DFT results

r2SCAN on HSE06 geometries gives the Ca_Al-Ti_Al complex in wurtzite aluminum nitride (charge +1, spin 1/2, about C1 symmetry, nucleus: Al with 4 N at 1.86 to 1.94 Å, 1.94 Å from the atom with the most spin) an aluminum-27 nuclear quadrupole coupling eQV_zz/h of 8.87 MHz and a net unpaired spin inside the atomic Voronoi polyhedron of -0.003 electrons.
DD-PBE0 on HSE06 geometries gives the Cl_O-O_i complex in α-alumina (charge 0, spin 1/2, about C1 symmetry, nucleus: Al with 7 O at 1.86 to 2.17 Å, 1.86 Å from the atom with the most spin) (remark: this charge is never the stable one) an aluminum-27 nuclear quadrupole coupling eQV_zz/h of 1.53 MHz and a net unpaired spin inside the atomic Voronoi polyhedron of -0.009 electrons.